| formula | space group | system | theory | DOS within ~0.2 eV of EF [states/eV per atom] |
|---|---|---|---|---|
| MgCuSb | P63mc | (10-10) surface, 7.5 Å film | r2SCAN+SOC | 0.185 |